DFT results

crystal & system & functional & result \\
\hline
the transition state of the gas-phase reaction SiCl(CH3)3 + SiH(OSiH3)3 → SiH(CH3)3 + SiCl(OSiH3)3 & singlet path; second reactant: a molecular model of a hydride; surface modeled: silica & ωB97X-D3(BJ) & magnitude of the imaginary frequency 139 cm-1; Si-Si distance (additional bond between the two reactants) 3.00 Å; Si-Si Mayer bond order (additional bond between the two reactants) 0.17; total Hirshfeld charge on the first reactant's atoms 0.05 e \\
the transition state of the gas-phase protolysis SiCl4 + CH3OH → SiCl3OCH3 + HCl & singlet path & ωB97X-D3(BJ) & magnitude of the imaginary frequency 291 cm-1; total Hirshfeld charge on the first reactant's atoms -0.24 e \\
transition state of the gas-phase ligand exchange Cu(acac)2 + SiH3N(CH3)2 → Cu(N(CH3)2)(acac) + SiH3OC(CH3)(CHC(CH3)(O)) & doublet path; acac: acetylacetonate & ωB97X-D3(BJ) & magnitude of the imaginary frequency 61 cm-1; total Hirshfeld charge on the first reactant's atoms 0.05 e; net spin population on the first reactant's atoms 0.64 \\
transition state of the gas-phase reaction HfCpCl3 + cyclo[OSiH2OSiH2] → Hf(OSiH2OSiH2(cyclo[CHCHCHCHCH]))Cl3 & singlet path; second reactant: a molecular model of a siloxane ring of two Si; surface modeled: silica & ωB97X-D3(BJ) & magnitude of the imaginary frequency 76 cm-1; C-Si distance (additional bond between the two reactants) 2.52 Å; C-Si Mayer bond order (additional bond between the two reactants) 0.23; total Hirshfeld charge on the first reactant's atoms 0.09 e \\